When ordered In0.5Ga0.5AlO3 [R3, rhombohedral] (under biaxial strain of +2.4% in the (0001) plane, other dimensions fixed) is calculated with WC, the harmonic mean of the directional hole effective masses is 2.232 mₑ.